Calculated properties

| crystal | space group | system | method | remark | result | experiment |
|---|---|---|---|---|---|---|
| BiGaSe2Te | R3m | - | PBE+D3(BJ) | - | E_form -0.31 eV per atom | - |
| calcite-type VBO3 | #167 | - | AM05 | - | density of electronic states g(E) within roughly 0.2 eV on either side of the Fermi level 0.417 states/eV per atom; spin polarisation in the vicinity of the Fermi level 100 %; maximum site-projected spin moment 1.897 μ_B | - |
| Au2SbAsO8 | C2 | - | PBEsol+D3(BJ) | doubtful: it includes the strain energy of another functional's geometry | E_form -0.60 eV per atom | - |
| barium titanium tin oxide Ba3Ti2SnO9 | #65 | +2.4% [100] uniaxial strain | SevenNet-0 (machine-learned potential) | - | total energy per atom referenced to zero strain 5.700 meV/atom; uniaxial tensile stress (negative in compression) 5.511 GPa | - |
| lead tin selenide Pb6SnSe7 | #148 | - | PBEsol | - | density 8.081 g/cm3; mean NN distance 3.017 Å; lattice parameter a 11.38 Å; cell length c 10.52 Å; average distance from the Se site to its 6 nearest neighbors 3.041 Å | - |
| palladium selenide Pd4Se | #114 | - | PET-OMat-S (machine-learned potential) | - | E_form -0.15 eV per atom | - |
| ordered Ga0.6Al0.4As0.8Sb0.2 | #160 | - | GFN1-xTB (tight binding) | - | average volume per atom 24.0 Å³ per atom | - |
| Li-In-Au-Sn compound LiInAuSn | #216 | - | r2SCAN | - | average volume per atom 20.4 Å³ per atom | - |
| Al2PAs | Cm | - | PBEsol | - | hole eff. mass (directional harmonic avg.) 0.283 m₀ | - |
| cubic perovskite CaTiO3 | - | - | HSE06 | - | theoretical E_gap 3.32 eV | CaTiO3 (Pnma): band gap 3.5 eV (powder) |
| NaC12 | - | sheet | rev-vdW-DF2 | - | workfunction 3.82 eV | - |
| ordered NaCrP0.25As0.75 | #25 | - | PBE | - | magnetic moment 0.75 μ_B/atom | - |